First-principles data

According to r2SCAN+rVV10, against HSE06's band edges, the point defect In_Sn in MgSn₂WO₆ (R3) (remark: relaxed again to a c axis 12% shorter than its try's) has an acceptor ionisation energy (EA − EV) of 0.43 eV and a deepest defect level measured from the nearest band edge of 0.43 eV.